Calculated properties

Crystal & Symmetry & Case & Functional & EA [eV] \\
\hline
CaZnPH(11-20) surface & #166 & 6.0 Å thin film & HSE06 & 2.8 \\
BeCN2 & I-42d & (110) surface, 5.4 Å film & HSEsol & 1.3 \\